First-principles data

* LuB6 (Pm-3m, No. 221): DFT-PBEsol volume 9.5 Å³ per atom
* BaHfO2F2 (R3m, No. 160), under an applied pressure of 3 GPa: DFT-PBE computed smallest direct gap 4.727 eV
* Pb3ZrTi2O9 (Cmmm, No. 65), under an applied pressure of 6 GPa: DFT-r2SCAN lattice constant a 5.613 Å, lattice constant b 16.82 Å, lattice constant c 3.992 Å, density 8.393 g/cm³, mean distance to the nearest neighbour 2.078 Å, shortest distance from O to its first shell of neighbours 1.892 Å
* simple cubic Bi (Pm-3m, No. 221): PBE+D3 (remark: doubtful) mean Fermi velocity 17.20 10⁵ m/s